Calculated properties

InOY2 (space group R-3m)
functional: SG4
density of states within about 0.2 eV of the Fermi level: 0.348 states/eV per atom
mean Fermi velocity: 5.005 10⁵ m/s

CaGeNi (space group P4/nmm)
functional: DFT (LDA)
density of states within about 0.2 eV of the Fermi level: 0.701 states/eV per atom

PtSiSn2Sr (space group I4mm)
functional: PBEsol+U+SOC
density of states within about 0.2 eV of the Fermi level: 0.267 states/eV per atom

AuSb (space group I4/mmm)
functional: WC
density of states within about 0.2 eV of the Fermi level: 0.497 states/eV per atom
mean Fermi velocity: 9.699 10⁵ m/s

Ir2YZn (space group R3m), in the YCo2Zn lattice
functional: optB86b-vdW
density of states within about 0.2 eV of the Fermi level: 0.919 states/eV per atom
mean Fermi velocity: 2.637 10⁵ m/s

AlAu2BaZn (space group I-4m2), in the BaMgAu2Zn lattice
functional: optB86b-vdW
density of states within about 0.2 eV of the Fermi level: 0.507 states/eV per atom

BaCuSi (space group P63/mmc)
functional: DFT (r2SCAN)
density of states within about 0.2 eV of the Fermi level: 0.647 states/eV per atom
Drude plasma energy (mean over directions): 4.500 eV
Drude plasma energy (in the basal plane): 5.322 eV
Drude plasma energy (along c): 2.025 eV
resistivity times mean free path, ρλ (mean over directions): 14.57 10⁻¹⁶ Ω m²
resistivity times mean free path, ρλ (in the basal plane): 11.00 10⁻¹⁶ Ω m²

TiW2Ga (space group P4/mmm)
functional: vdW-DF-cx
density of states within about 0.2 eV of the Fermi level: 0.511 states/eV per atom
mean Fermi velocity: 4.990 10⁵ m/s

AlMnRu (space group P4/nmm), in the MnFeAl lattice
functional: vdW-DF
density of states within about 0.2 eV of the Fermi level: 0.969 states/eV per atom

Ta2V2W (space group R-3m), in the V2WMo2 lattice
functional: SCAN
density of states within about 0.2 eV of the Fermi level: 1.155 states/eV per atom

PbSi3 (space group P3m1)
functional: TASK
density of states within about 0.2 eV of the Fermi level: 0.074 states/eV per atom

La2Cu2GeAl (space group P-6m2)
functional: hybrid DFT (HSE06)
density of states within about 0.2 eV of the Fermi level: 0.385 states/eV per atom

ordered Ge0.5Si3.5C (space group R3m), P = 6 GPa
functional: GFN1-xTB (tight binding)
density of states within about 0.2 eV of the Fermi level: 0.085 states/eV per atom

YPd2Al (space group P63/mmc), +2.25% shear strain between [11-20] and [1-100]
functional: r2SCAN+SOC
density of states within about 0.2 eV of the Fermi level: 0.549 states/eV per atom
energy relative to the unstrained cell: 0.885 meV/atom
shear stress: 0.732 GPa

CMo2N2Nb2 (space group Imm2)
functional: r2SCAN+SOC
density of states within about 0.2 eV of the Fermi level: 0.425 states/eV per atom

Al2Ga2PSb3 (space group R3m)
functional: DFT (LDA)
density of states within about 0.2 eV of the Fermi level: 0.048 states/eV per atom